DFT results

At the rev-vdW-DF2 level, an ordered monolayer of the phosphonic acid C11H25O3P (R-PO(OH)2 → RPO3H* + ½ H2, R = undecyl) on clean copper (111) surface (4.55 molecules per nm², 1 per cell) (remark: not checked against measurements) shows a reaction energy per molecule (from the uncoated surface and the gas, negative if favourable) of -2.15 eV, a reaction energy per area (from the uncoated surface and the gas, negative if favourable) of -9.8 eV/nm² and a work function of the uncoated surface of 5.06 eV.
At the B2GP-PLYP-D3(BJ)//ωB97X-D3(BJ) level, O⁻ production by DEA to gas-phase MoOCl4 with MoCl4 as the neutral fragment (remark: not checked against measurements) shows a thermochemical threshold energy at 0 K of 3.69 eV.